First-principles data

- intergranular diffusion of N along the Σ5 (210)[001] symmetrical tilt boundary in fcc Ag: RPBE (remark: the same calculation in r2SCAN missed its lab check) segregation energy from the energetically most favorable site in bulk silver (negative if exothermic) -0.29 eV